Q: What does r²SCAN+rVV10 give for tetragonal copper indium selenide (CuIn5Se8) [P-42m]?
A: The formation energy is -0.63 eV per atom.

Task: estimate the r²SCAN+rVV10 result for SrScBi3 [Pbcm].
Answer: states at the Fermi level per eV per atom of its element (Sr 4d) 0.30, states at the Fermi level per eV per atom of its element (Sc 3d) 0.56, states at the Fermi level per eV per atom of its element (Bi 6s) 0.022 and states at the Fermi level per eV per atom of its element (Bi 6p) 0.38

Task: estimate the DFT-r2SCAN result for tetragonal iron aluminum silicide (FeAlSi) [I4mm].
Answer: bulk modulus 164 GPa

Q: What does GW (G0W0 from r²SCAN) give for rhombohedral lutetium tungsten oxide (Lu6WO12) [R-3]?
A: The calculated least direct gap is 5.01 eV, the quasiparticle weight at valence top is 0.78, the quasiparticle weight at conduction bottom is 0.79, the calculated band gap with spin-orbit coupling is 4.71 eV and the calculated least direct gap with spin-orbit coupling is 4.79 eV.

Task: estimate the r²SCAN+rVV10 result for C16H12FeN6S4 [P21/c].
Answer: elastic constant (C44) 9.7 GPa, elastic constant (C55) 10.2 GPa, elastic constant (C66) 8.5 GPa, elastic constant (C15) 2.4 GPa, elastic constant (C25) -2.0 GPa and elastic constant (C35) 2.8 GPa

Task: estimate the DFT-HSE06 result for LaCuPI [R-3m].
Answer: calculated least direct gap 1.80 eV, calculated band gap with spin-orbit coupling 1.40 eV and calculated least direct gap with spin-orbit coupling 1.79 eV

Task: estimate the DFT-r2SCAN result for tetragonal intermetallic CuAuZn2 [I4/mmm].
Answer: plasma frequency 9.42 eV, rms Fermi velocity 14.0 ×10⁵ m/s, resistivity times mean free path 7.85 ×10⁻¹⁶ Ω m², lowest plasma frequency 9.09 eV, highest plasma frequency 10.05 eV and resistivity times mean free path along best axis 7.11 ×10⁻¹⁶ Ω m²

Q: What does r²SCAN+U+rVV10 give for monoclinic sodium nickel aluminum chloride (NaNiAl3Cl12) [P21/c]?
A: The site moments (Ni) is 1.68 μB.